Simulation summary

Compound & System & Method & Remark & E$_{TS}$ relative to isolated DB⁰ + H$_2$(g) + h⁺ at the Al$_{0.25}$Ga$_{0.75}$N VBM [eV] & E$_{FS}$ relative to isolated DB⁰ + H$_2$(g) + h⁺ at the Al$_{0.25}$Ga$_{0.75}$N VBM [eV] \\
\hline
dangling bond of N3≡Ga• type near the SiO$_2$ interface with both polar faces of Al$_{0.25}$Ga$_{0.75}$N & 0.6 Å into the Al0.25Ga0.75N from interface 1, the metal face, (0001), of Al0.25Ga0.75N against SiO2, total charge +1, reaction: Ga-H + H on an anion → bare Ga + H2 & r2SCAN meta-GGA & one path at one site in one model; not checked against measurements & -2.38 & -2.45 \\